Simulation summary

According to TASK, DyAgPb (P63mc) has a theoretical band-gap energy of 0.00 eV. At the EV93 level, a sheet of HfPt2Se3Te3 (Cm) (2 layers) shows an E$_{vac}$ − E$_{CBM}$ of 4.05 eV. At the GGA-PBEsol level, a (100)-oriented slab of CuPd$_2$Sc (thickness ≈ 10 Å, indexed as {110} in the underlying tetragonal cell, Ag substituted for the outermost Cu) shows an average nearest-neighbor distance of 2.678 Å, a z$_{max}$ − z$_{min}$ of the atomic positions of 8.576 Å and a distance from a substituted site to the nearest host atom in the film of 2.781 Å. According to PBEsol+U, YCuF6 (R-3) has a maximum atom-resolved spin moment of 1.147 Bohr magnetons. According to r²SCAN, the (001) surface plane of MgBaO$_2$ (Pnma) (18.0 Å thin film) has an ionization potential (IP) of 4.88 eV. According to DFT-LDA, a (110)-oriented slab of Al$_5$CuRu$_4$ (~9 Å thick ({310} of the parent cubic lattice), outermost Ru replaced by Ir) has a near-Fermi-level density of states (DOS, window half-width ≈ 0.2 eV) of 0.606 states/eV per atom. At the GGA-PBEsol level, the (11-20) surface of DyTlSe2 (R-3m) (4.1 Å film) shows a work function φ of 5.01 eV. According to GGA-PBEsol, CoNbSi (Pnma) has a near-Fermi-level density of states (DOS, window half-width ≈ 0.4 eV) of 0.532 states/eV per atom. At the HSE level, a substitutional Al impurity at the Ge site (Al$_\text{Ge}$) in clinopyroxene CoGeO$_3$ (1 of 8 replaced) shows a theoretical width of the largest electronic gap close to E$_F$ of 0.795 eV, a theoretical energy of the lowest unoccupied state relative to the highest occupied state of 0.768 eV, a net spin magnetisation per cell of 25 Bohr magnetons and a maximum atom-resolved spin moment of 3.113 Bohr magnetons. At the N12 level, the (11$\bar{2}$0) surface plane of Al$_3$InPAs$_3$ (P3m1) (6.1 Å thin film) (remark: doubtful: it includes the strain energy of another functional's geometry) shows a specific surface energy of 0.60 J/m². At the HSE level, a substitutional Si impurity at the As site (Si$_\text{As}$) (next to 1 Al and 3 Ga) in Al$_2$Ga$_3$PAs$_4$ (Cm) (1 of 12 replaced) shows a theoretical width of the largest electronic gap close to E$_F$ of 1.633 eV and a theoretical energy of the lowest unoccupied state relative to the highest occupied state of 0.000 eV. At the HSE level, Ga$_2$ZnBa$_8$ (P$\bar{1}$) shows a near-Fermi-level density of states (DOS, window half-width ≈ 0.4 eV) of 0.825 states/eV per atom. At the r²SCAN level, the neutral Ta vacancy (Vac$_\text{Ta}$) (site 2 of 2) in NbTa$_2$V$_3$C$_6$ (P4mm) (48-atom host supercell) shows a mean radial displacement of the defect's first coordination shell (positive outward) of 0.018 Å and a maximum atomic displacement in the host lattice of 0.177 Å. At the GGA-PBEsol level, a substitutional Rh impurity at the Co site (Rh$_\text{Co}$) in AlCoIrMg (F$\bar{4}$3m) (1 of 8 replaced) shows an energy of substitution of -1.17 eV. At the HSE level, the (110) surface plane of Cu$_2$Pd$_3$ (P4/mmm) (7.7 Å thin film) (remark: doubtful) shows a near-Fermi-level density of states (DOS, window half-width ≈ 0.2 eV) of 0.489 states/eV per atom. According to optPBE-vdW, a substitutional Si impurity at the Ga site (Si$_\text{Ga}$) in GaMgBa (P4/nmm) (1 of 8 replaced) has an energy of substitution of -0.14 eV.